Sr4Zr3TiO12 in P-1, nitrogen-for-oxygen substitution, Wyckoff position 2i (0.24, 0.73, 0.53)
functional: r2SCAN with HSE06 band edges
zero-phonon energy for electron capture at a centre of charge 0: 2.42 eV
relaxation energy for electron capture in charge state 0: 1.27 eV
avg. phonon energy (e⁻ capture at q = 0): 58 meV
lower limit on the Huang–Rhys factor for electron capture by a center of charge 0: 21.8
classical barrier for electron capture by multiphonon emission at a center of charge 0: 0.26 eV
emission peak energy for radiative electron capture in charge state 0: 1.15 eV

BaIr2GaP in I4mm, (103) surface, ending in Ir over P and, on the other side, ending in Ir over Ga
functional: r2SCAN
average surface formation energy: 1.14 J m-2
average isotropic surface stress (positive = tensile): -0.4 N/m

Ba2NiTeO6 (10-14) in R-3m, terminated by a half layer of Ba over O
functional: r2SCAN+U
Ba surface-atom displacement along the outward normal, referenced to the slab center: -0.25 angstrom

matlockite-type BiOCl, carbon-for-oxygen substitution
functional: r2SCAN+rVV10 with HSE06 band edges
remark: further charges may be stable
number of unpaired electrons in the +4 charge state: 0.00
number of unpaired electrons in the +3 charge state: 1
number of unpaired electrons in the +2 charge state: 0.00
number of unpaired electrons in the -2 charge state: 0.00

C3H8Cl5N2NaO2Os in P-1, (001) surface, ending in H over C, H, half a plane of C, half a plane of H, half a plane of C, N, N and H, from the bulk band edges
functional: r2SCAN+rVV10
CBM depth below vacuum: 3.59 eV

hexagonal La2O3, hydrogen-oxygen pair (H_i–O_i)
functional: HSE06
remark: the host may rearrange around H_i–O_i(-3); H_i–O_i(-3) may not be converged
pair binding energy for Fermi energy at the conduction band edge (energy cost of separating the pair): 0.22 eV

Sn2TeSe6 in C2/m, aluminum-for-tin substitution, at the chemical potential limit most favorable to the defect
functional: r2SCAN+rVV10 with HSE06 band edges
defect formation energy at the valence band maximum (q = 0): 0.50 eV
defect formation energy at the valence band maximum (q = -1): 0.51 eV

La2MgPd2 (110) in P4/mbm, terminated by a half layer of Mg over La
functional: r2SCAN
mean of the two principal surface stresses (tension positive): 0.7 N/m